Computed values

DFT-PBEsol predicts that Na/In co-doped zinc-blende ZnO (16.7% Na and 16.7% In, as fractions of cation sites) (fully relaxed, single Zn32Na8In8O48 SQS) (remark: not checked against measurements) has a lattice constant a of 4.691 Å.

DFT-PBEsol predicts that perovskite SrHfO3 with 1 Zn for Hf and 2 Ta for Hf in 8 formula units (lowest arrangement found, stress-free, space group P-1, pseudocubic axes a ≤ b ≤ c) (remark: not checked against measurements) has an a of 4.031 Å, a length of lattice vector b of 4.045 Å, a unit-cell edge length c of 4.053 Å, a volume per formula unit of 66.09 Å3, an average cation–anion–cation bond angle between linked octahedra of 158.1 deg and a largest absolute difference between a cell angle and 90° of 0.3 deg.

DFT-r2SCAN gives zinc blende Zn0.67Mg0.33O with Al on 8.33% of the cation sites and compensating vacancies on 4.17% of the cation sites (stress-free, one quasi-random Zn26Mg16Al4O48 cell) (remark: not checked against measurements) a lattice constant a of 4.534 Å.

r2SCAN+rVV10 predicts that layered hexagonal (held flat) AlN with Ca on 8.33% of the cation sites and Hf on 8.33% of the cation sites (clamped to the wurtzite phase's (0001) plane at +3% biaxial strain, one quasi-random Al40Ca4Hf4N48 cell) (remark: not checked against measurements) has a lattice constant a of 3.299 Å and a cell parameter c of 4.391 Å.

DFT-HSE06 predicts that Hf0.25Zr0.75O2 (Pca2₁) doped with Ti at 3.12% of the cation sublattice (fully relaxed, single Zr24Hf7TiO64 SQS) (remark: not checked against measurements) has a lattice constant a of 5.265 Å, a unit-cell dimension along the b axis of 5.042 Å and a cell parameter c of 5.072 Å.

DFT (LDA) predicts that rock salt AlN with Li on 12.5% of the cation sites and V on 12.5% of the cation sites (stress-free, one quasi-random Al36Li6V6N48 cell) (remark: not checked against measurements) has a lattice constant a of 4.030 Å.

DFT-PBEsol gives Co [Fm-3m, cubic] an a of 3.468 Å. Measurements on Co (Fm-3m) find a = 3.544 Å (β, fcc, 298 K).

DFT (LDA) gives h-BN-like Zn0.67Mg0.33O with 4.17% Sr substitution on the cation sublattice, layers constrained to be planar (fully relaxed, single Zn30Mg16Sr2O48 SQS) (remark: not checked against measurements) a lattice constant a of 3.434 Å and a cell parameter c of 4.349 Å.

DFT-HSE06 gives wurtzite-structure AlN containing 12.5 at.% strontium and 12.5 at.% hafnium relative to total cations (fully relaxed, single Al36Sr6Hf6N48 SQS) (remark: not checked against measurements) a lattice constant a of 3.275 Å and a cell parameter c of 5.159 Å.

DFT-HSE06 predicts that Hf0.5Zr0.5O2:(Sc,W) in the polar Pca2₁ phase, on 12.5% and 6.25% of cation sites respectively (fully relaxed, single Hf13Zr13Sc4W2O64 SQS) (remark: not checked against measurements) has a lattice constant a of 5.263 Å, a unit-cell dimension along the b axis of 5.029 Å and a cell parameter c of 5.062 Å.

DFT-PBEsol gives rutile TiO2 with 1 Er for Ti and 1 F for O in 16 formula units (lowest arrangement found, stress-free, space group Cm, the ideal rutile cell's axes a ≤ b) (remark: not checked against measurements; the rutile cell can't hold a distortion that may lower it) an a of 4.622 Å, a length of lattice vector b of 4.622 Å, a unit-cell edge length c of 2.976 Å, a volume per formula unit of 31.79 Å3 and a largest absolute difference between a cell angle and 90° of 0.1 deg.

DFT (LDA) predicts that GaN:Ca (layered hexagonal, planarity enforced, Ca = 18.8% of cations, compensating V_N = 6.25% of N sites) (fully relaxed, single Ga39Ca9N45 SQS) (remark: not checked against measurements) has a lattice constant a of 3.377 Å and a cell parameter c of 4.686 Å.

DFT-PBEsol gives perovskite CaTiO3 with 1 Zn for Ti and 1 O vacancy in 8 formula units (lowest arrangement found, stress-free, space group P1, pseudocubic axes a ≤ b ≤ c) (remark: not checked against measurements) an a of 3.801 Å, a length of lattice vector b of 3.817 Å, a unit-cell edge length c of 3.820 Å, a volume per formula unit of 55.42 Å3, an average cation–anion–cation bond angle between linked octahedra of 153.3 deg and a largest absolute difference between a cell angle and 90° of 1.2 deg.

DFT-PBEsol gives Cd-doped wurtzite ZnO with Cd on 8.33% of cation sites ((0001) film, +2% epitaxial strain, one Zn44Cd4O48 SQS supercell) (remark: not checked against measurements) a lattice constant a of 3.325 Å and a cell parameter c of 5.137 Å.

DFT-PBEsol gives HfO2:(Y,Mo) in the polar Pca2₁ phase, on 12.5% and 6.25% of cation sites respectively (fully relaxed, single Hf26Y4Mo2O64 SQS) (remark: not checked against measurements) a lattice constant a of 5.269 Å, a unit-cell dimension along the b axis of 5.053 Å and a cell parameter c of 5.073 Å.

DFT-r2SCAN predicts that B1-phase ZnS with Mg occupying 50% of cation sites (fully relaxed, single Zn24Mg24S48 SQS) (remark: not checked against measurements) has a lattice constant a of 5.136 Å.